Simulation summary

Compound & Space group & Theory & Remark & Electron band mass [m0] \\
\hline
Al4PAsSb2 & Pmm2, orthorhombic & r²SCAN & doubtful & 0.35 \\
LuGaO3 & Imma, orthorhombic & LAK & - & 0.39 \\
Ti4Pt4Sn3Si & P-43m, cubic & r²SCAN & - & 0.91 \\
B2NP & Pmn21 & r²SCAN & - & 0.47 \\
ZnGa6SiN8 & P-42m & r2SCAN+D3(BJ)-ATM & - & 0.20 \\
AlB2P2Sb & P3m1, trigonal & GGA-PBEsol & doubtful: the gap is so narrow that the bands may be inverted & 0.36 \\
Cs2TlCl3 & Immm, orthorhombic & HSE & - & 0.70 \\
InGa3AlAs5 & R3m & r²SCAN & - & 0.05 \\